First-principles data

Calculations on germanium-site zirconium in zinc-blende Ge0.5Si0.5 with DD-RSH-CAM yield a d_min(Zr–Si), q = 0 of 2.52 Å and an off-center distance of the Zr dopant, charge state 0 of 0.97 Å.